Computed values

Compound  Space group  System  Method  r²SCAN ΔE_ads(H) [eV]  r²SCAN ΔE_ads(N) [eV]  r2SCAN-calculated ΔΔE_ads(H − N) [eV]
Cu₂Ni₃Sc  P2₁3, no. 198  (111) slab  r2SCAN  -0.77  -0.79  0.02